First-principles data

1. PtRhO2 (space group R-3m): r2SCAN main component V_zz of the EFG tensor at Rh 3.09 ×10²¹ V/m², quadrupole asymmetry parameter for rhodium 0.00, main component V_zz of the EFG tensor at O 4.22 ×10²¹ V/m², quadrupole asymmetry parameter for oxygen 0.00, O quadrupolar coupling constant C_Q (absolute value) 2.61 MHz, highest nuclear quadrupole resonance frequency of oxygen 0.783 MHz
2. Ti3GaC (space group P2/m): r2SCAN main component V_zz of the EFG tensor at Ga 9.00 ×10²¹ V/m², quadrupole asymmetry parameter for gallium 0.04, Ga quadrupolar coupling constant C_Q (absolute value) 37.2 MHz, highest nuclear quadrupole resonance frequency of gallium 18.6 MHz, main component V_zz of the EFG tensor at C -0.34 ×10²¹ V/m², quadrupole asymmetry parameter for carbon 0.73
3. tetragonal CrRhGeO₆ (space group P4₂nm, #102): r2SCAN+U main component V_zz of the EFG tensor at Cr -4.80 ×10²¹ V/m², quadrupole asymmetry parameter for chromium 0.18, Cr quadrupolar coupling constant C_Q (absolute value) 17.4 MHz, highest nuclear quadrupole resonance frequency of chromium 8.76 MHz, main component V_zz of the EFG tensor at Rh 8.79 ×10²¹ V/m², quadrupole asymmetry parameter for rhodium 0.84
4. Ra2Cu3O4Br2 (space group I4/mmm): r2SCAN+U main component V_zz of the EFG tensor at Ra -15.5 ×10²¹ V/m², quadrupole asymmetry parameter for radium 0.00, main component V_zz of the EFG tensor at O 8.96 ×10²¹ V/m², quadrupole asymmetry parameter for oxygen 0.52, O quadrupolar coupling constant C_Q (absolute value) 5.55 MHz, highest nuclear quadrupole resonance frequency of oxygen 1.59 MHz
5. trigonal MnRhAs₂ (space group P3̄m1, #164): r2SCAN main component V_zz of the EFG tensor at Mn -3.95 ×10²¹ V/m², quadrupole asymmetry parameter for manganese 0.01, Mn quadrupolar coupling constant C_Q (absolute value) 31.6 MHz, highest nuclear quadrupole resonance frequency of manganese 9.47 MHz, main component V_zz of the EFG tensor at Rh 2.16 ×10²¹ V/m², quadrupole asymmetry parameter for rhodium 0.01
6. monoclinic SrAcAgTe₃ (space group P2₁/m, #11): r2SCAN+rVV10 main component V_zz of the EFG tensor at Ac -3.91 ×10²¹ V/m², quadrupole asymmetry parameter for actinium 0.55
7. AgMg2AlTe4 (space group I-42m): r2SCAN+rVV10 main component V_zz of the EFG tensor at Al -0.054 ×10²¹ V/m², quadrupole asymmetry parameter for aluminum 0.00, Al quadrupolar coupling constant C_Q (absolute value) 0.192 MHz, highest nuclear quadrupole resonance frequency of aluminum 0.058 MHz, main component V_zz of the EFG tensor at Te 18.6 ×10²¹ V/m², quadrupole asymmetry parameter for tellurium 0.05
8. GdCu4Ag (space group F-43m): r2SCAN main component V_zz of the EFG tensor at Cu -3.95 ×10²¹ V/m², quadrupole asymmetry parameter for copper 0.01, Cu quadrupolar coupling constant C_Q (absolute value) 21.0 MHz, highest nuclear quadrupole resonance frequency of copper 10.5 MHz
9. orthorhombic Rb₂OSeCl₄ (space group Cmcm, #63): r2SCAN+rVV10 main component V_zz of the EFG tensor at Cl 15.4 ×10²¹ V/m², quadrupole asymmetry parameter for chlorine 0.12, Cl quadrupolar coupling constant C_Q (absolute value) 30.5 MHz, highest nuclear quadrupole resonance frequency of chlorine 15.3 MHz
10. hexagonal Ga₂Se₃ (space group P6₁22, #178): r2SCAN+rVV10 main component V_zz of the EFG tensor at Ga -5.17 ×10²¹ V/m², quadrupole asymmetry parameter for gallium 0.50, Ga quadrupolar coupling constant C_Q (absolute value) 21.4 MHz, highest nuclear quadrupole resonance frequency of gallium 11.1 MHz
11. monoclinic Zr₃NbBi (space group C2/m, #12): r2SCAN main component V_zz of the EFG tensor at Nb -5.09 ×10²¹ V/m², quadrupole asymmetry parameter for niobium 0.85, Nb quadrupolar coupling constant C_Q (absolute value) 39.4 MHz, highest nuclear quadrupole resonance frequency of niobium 6.16 MHz, main component V_zz of the EFG tensor at Bi 14.1 ×10²¹ V/m², quadrupole asymmetry parameter for bismuth 0.22
12. monoclinic RbLi₂Be₂F₇ (space group P2₁/c, #14): r2SCAN main component V_zz of the EFG tensor at Rb -2.79 ×10²¹ V/m², quadrupole asymmetry parameter for rubidium 0.98, Rb quadrupolar coupling constant C_Q (absolute value) 9.02 MHz, highest nuclear quadrupole resonance frequency of rubidium 5.18 MHz
13. trigonal EuCd₂As₂ (space group P3̄m1, #164): r2SCAN+rVV10 main component V_zz of the EFG tensor at Eu 1.60 ×10²¹ V/m², quadrupole asymmetry parameter for europium 0.00, Eu quadrupolar coupling constant C_Q (absolute value) 34.9 MHz, highest nuclear quadrupole resonance frequency of europium 10.5 MHz, main component V_zz of the EFG tensor at Cd 1.61 ×10²¹ V/m², quadrupole asymmetry parameter for cadmium 0.00
14. CsKPaCl6 (space group P-31c): r2SCAN+rVV10 main component V_zz of the EFG tensor at Cs 3.60 ×10²¹ V/m², quadrupole asymmetry parameter for cesium 0.00, Cs quadrupolar coupling constant C_Q (absolute value) 0.299 MHz, highest nuclear quadrupole resonance frequency of cesium 0.064 MHz, main component V_zz of the EFG tensor at K 1.85 ×10²¹ V/m², quadrupole asymmetry parameter for potassium 0.00
15. monoclinic Ca₃AgGe₃ (space group C2/m, #12): r2SCAN main component V_zz of the EFG tensor at Ag 7.85 ×10²¹ V/m², quadrupole asymmetry parameter for silver 0.41
16. Cs2BaCaBr6 (space group Pmmn): r2SCAN+rVV10 main component V_zz of the EFG tensor at Cs 1.99 ×10²¹ V/m², quadrupole asymmetry parameter for cesium 0.95, Cs quadrupolar coupling constant C_Q (absolute value) 0.165 MHz, highest nuclear quadrupole resonance frequency of cesium 0.032 MHz, main component V_zz of the EFG tensor at Ba -3.39 ×10²¹ V/m², quadrupole asymmetry parameter for barium 0.75
17. tetragonal La₅GeSi₂ (space group I4/mcm, #140): r2SCAN main component V_zz of the EFG tensor at Ge 0.25 ×10²¹ V/m², quadrupole asymmetry parameter for germanium 0.00, Ge quadrupolar coupling constant C_Q (absolute value) 1.20 MHz, highest nuclear quadrupole resonance frequency of germanium 0.200 MHz, main component V_zz of the EFG tensor at Si 2.88 ×10²¹ V/m², quadrupole asymmetry parameter for silicon 0.40
18. AgBi2TaO6 (space group P21/c): r2SCAN main component V_zz of the EFG tensor at Ag 18.4 ×10²¹ V/m², quadrupole asymmetry parameter for silver 0.94, main component V_zz of the EFG tensor at Bi -46.5 ×10²¹ V/m², quadrupole asymmetry parameter for bismuth 0.27, Bi quadrupolar coupling constant C_Q (absolute value) 474 MHz, highest nuclear quadrupole resonance frequency of bismuth 78.6 MHz
19. tetragonal YMg₄Ni₂ (space group P4₂/mnm, #136): r2SCAN main component V_zz of the EFG tensor at Ni 2.74 ×10²¹ V/m², quadrupole asymmetry parameter for nickel 0.47, Ni quadrupolar coupling constant C_Q (absolute value) 10.7 MHz, highest nuclear quadrupole resonance frequency of nickel 5.57 MHz
20. La3Ag3Ga (space group C2/m): r2SCAN main component V_zz of the EFG tensor at Ga -2.85 ×10²¹ V/m², quadrupole asymmetry parameter for gallium 0.99, Ga quadrupolar coupling constant C_Q (absolute value) 11.8 MHz, highest nuclear quadrupole resonance frequency of gallium 6.79 MHz
21. K2Pd(NO3)4 (space group P21/c): r2SCAN main component V_zz of the EFG tensor at K 2.02 ×10²¹ V/m², quadrupole asymmetry parameter for potassium 0.81, K quadrupolar coupling constant C_Q (absolute value) 2.94 MHz, highest nuclear quadrupole resonance frequency of potassium 1.62 MHz
22. C18H13FO2 (space group P21): r2SCAN+rVV10 main component V_zz of the EFG tensor at F 27.3 ×10²¹ V/m², quadrupole asymmetry parameter for fluorine 0.16
23. monoclinic YRhGe₃ (space group P2/m, #10): r2SCAN main component V_zz of the EFG tensor at Y 2.90 ×10²¹ V/m², quadrupole asymmetry parameter for yttrium 0.30, main component V_zz of the EFG tensor at Rh -5.01 ×10²¹ V/m², quadrupole asymmetry parameter for rhodium 0.26
24. monoclinic Y₃CuTe₂ (space group C2/m, #12): r2SCAN+rVV10 main component V_zz of the EFG tensor at Cu -1.36 ×10²¹ V/m², quadrupole asymmetry parameter for copper 0.02, Cu quadrupolar coupling constant C_Q (absolute value) 7.22 MHz, highest nuclear quadrupole resonance frequency of copper 3.61 MHz